crystal  case  functional  remark  segregation energy from the film's middle (negative if favorable) [eV per Al]
unsupported (101) nanosheet comprising 6 cationic layers of t-HfO₂ (P42/nmc)  indexed on a 3.6 × 3.6 × 5.2 Å cell, with 2 H2O taken up on each face, doped with 1 Al for Hf and 1 interstitial H per 45 Å² cell, dopants in the second cation layer at the face with the lower vacuum level before doping  r²SCAN on r²SCAN+rVV10 geometries  the same calculation in r2SCAN+rVV10 missed its lab check; the doped film is only metastable; the doped film is only metastable with the dopants in the middle  -0.408